We ran r2SCAN ΔSCF on r2SCAN+rVV10 geometries on a C atom (in a molecule with no bond to the surface; bonded to 3 H and N; one of 4 alike) of intact adsorbed Zr(NEtMe)4 on silylated SiO2 (α-cristobalite, (101) face) with 2.4 –OSi(CH₃)₃ and 2.4 residual OH per nm² (coverage 0.61 per nm²) (remark: its lab check passed, but had no case like this; one of several forms of this termination) and found that its core-level C 1s binding energy (from the vacuum level of the adsorbate-free surface, calibrated to one measured line) is 290.00 eV.

We ran PBEsol ΔSCF on r2SCAN+rVV10 geometries on a C atom (bonded to O and Co) of intact adsorbed CoCp(CO)2 on bare, unpassivated (-111) surface of the monoclinic polymorph of HfO2 (coverage 0.76 per nm²) (remark: its lab check passed, but had no case like this; less sure, as electrons probably drifted into a level that the hole pulls down) and found that its core-level C 1s binding energy (from the vacuum level of the adsorbate-free surface, calibrated to one measured line) is 291.61 eV.

When a C atom (bonded to 3 H and C; one of 8 alike) of intact adsorbed Ti(OiPr)4 on clean NiSi(010) (Pnma setting, b the shortest axis) (coverage 0.44 per nm²) is calculated with r2SCAN ΔSCF on r2SCAN+rVV10 geometries (remark: its lab check passed, but had no case like this; the thin slab distorts; the surface is metastable, as it has a lower form; partly dissociated, with a bond stretched by over 18%), the core-level C 1s binding energy (from the Fermi level, calibrated to one measured line) is 285.30 eV.

When a C atom (bonded to 3 H and O; one of 4 alike) of intact adsorbed Sn(OMe)4 on bare Cu(111) (coverage 1.14 per nm²) is calculated with RPBE ΔSCF on r2SCAN+rVV10 geometries (remark: its lab check passed, but had no case like this; partly dissociated, with a bond stretched by over 18%; the hole is probably overscreened in this small cell; a charge-transfer final state, so the main line may lie higher), the core-level C 1s binding energy (from the Fermi level, calibrated to one measured line) is 286.35 eV.